We ran RPBE//rev-vdW-DF2 on the reaction Si3H8* → SiH3SiH2* + SiH3* on Co/Si-terminated CoSi(100) precovered with 0.6 iPr-dad per nm² (1.56 nm² cell, iPr-dad: 1,4-diisopropyl-1,4-diazabutadiene) (remark: an adsorbate has partly split; an adsorbed state may be short-lived; it may split as it lands) and found that its activation energy (E$_{a}$) relative to the adsorbed reactant state is 0.45 eV.

When rhombohedral InGaZnO$_{4}$ (R3m) with Y substituting for 11.1% of the Ga (1.4×10²¹ dopants per cm³) (host crystal with unmixed Ga and Zn layers at its undoped r2SCAN lattice constants, regularly spaced neutral dopants, without spin-orbit effects) is calculated with r2SCAN meta-GGA (remark: not checked against measurements), the doped-to-undoped conduction band velocity ratio at the filling level for one electron per dopant, corrected for supercell band folding is 1, the unfolded conduction-band spectral weight at the Fermi level expected for one electron per dopant is 95 %, the fraction of conduction-band weight on yttrium at the level one electron per dopant would fill to is 1.1 % and the pre-doping CB weight on the replaced atom at E$_{F}$ for 1 e⁻ per dopant is 1.8 %.

We ran DD-RSH-CAM on the potassium interstitial in tetragonal TiPbO$_{3}$ (#99) (remark: a lower state may be missing; this method missed its lab check) and found that its upper limit of the stable charge-state range is 1 e and its lowest value of q among the stable charge states is 0.00 e.

When an ordered alloy with Sc on 1 of 8 Ga sites in GaN (P63mc) (wurtzite structure, neutral Ga7ScN8 cell of symmetry P3m1, in tension along [0001], other stresses relaxed) is calculated with r2SCAN meta-GGA, the lateral strain normal to both the tensile axis and [2$\bar{1}$$\bar{1}$0] at 12.9% elongation is -1.9 %, the lateral strain normal to both the tensile axis and [2$\bar{1}$$\bar{1}$0] at 13.3% elongation is -1.9 % and the lateral strain normal to both the tensile axis and [2$\bar{1}$$\bar{1}$0] at 15% elongation is -1.8 %.

We ran HSE06 hybrid DFT on a titanium-for-hafnium substitution paired with the hydrogen interstitial in orthorhombic HfO$_{2}$ (#29) (charge -2, spin 1/2, about C1 symmetry, nucleus: Ti with 7 O at 2.08 to 2.47 Å, part of the defect and with the most spin) (remark: transition-metal guests' couplings missed their lab check; much of the isotropic part may be the PAW potential's error; the electron may be partly the host's own; the orbital term is left out, and may be large) and found that its ⁴⁷Ti isotropic hyperfine coupling constant is 46.0 MHz.

When an O atom (bonded to 2 Ga and 1 Zn; 3.68 Å from the defect) at interstitial H (charge -1; as a hydroxyl; nearest metals Zn at 2.3 Å, Zn at 2.4 Å, Zn at 2.4 Å, Zn at 2.7 Å and Ga at 2.9 Å) in amorphous Ga-Zn oxide (Ga:Zn = 1:2) is calculated with r2SCAN meta-GGA (remark: such values missed their lab check; a learned potential made the glass; it may ionize in a larger cell; metals trap two of the electrons, and in HSE06 such forms are almost never as stable as charge +1; includes a lasting rearrangement of the glass), the ¹⁷O quadrupolar coupling constant C_Q is 4.92 MHz and the quadrupolar asymmetry is 0.69.

When a kink in the step along [1-11] on the (110) surface of RuAl (Pm-3m) (unreconstructed, from the vicinal (6 5 -2) surface with kinks 8.6 Å apart and terraces 8.0 Å wide, the sort of kink that has 0.5 fewer Al atoms than the crystal and its terraces would have, for the Al atom with 11 neighbours within 3.09 Å) is calculated with DFT (PBEsol), the displacement Δz from the ideal bulk site along the outward normal of the vicinal surface is 0.00 Å and the average bond length change relative to bulk is -0.2 %.

When gaseous Fe(CO)4(NMe3) (name: tetracarbonyl(trimethylamine)iron) is calculated with binary-encounter-Bethe (BEB) theory on Hartree-Fock orbitals with an ωB97M-V threshold (remark: not checked against measurements; its ionization threshold is unsure), the peak value of the total electron ionisation cross-section Q$_{ion}$ is 23.3 Å² and the electron energy at the peak of the ionisation cross section is 94 eV.